DFT results

r2SCAN+rVV10 predicts that tetragonal AlAg2BaTe4 (I-42m) has an intraband plasma frequency of 1.94 eV, a √⟨v_F²⟩ of 3.25 ×10⁵ m/s, a product of resistivity and mean free path of 49.1 ×10⁻¹⁶ Ω m², a lowest Drude plasma frequency of 1.54 eV, a Drude plasma energy (maximum over directions) of 2.11 eV and a ρλ along the most favorable axis of 42.9 ×10⁻¹⁶ Ω m².